Computed values

## perovskite BaTiO₃/BaSnO₃ (111) superlattice, alternating 2 and 2 cation planes, zero stress
DFT-PBEsol results
remark: not checked against measurements
formation energy relative to 0.5 perovskite BaTiO₃ + 0.5 perovskite BaSnO₃: 4.2 meV per formula unit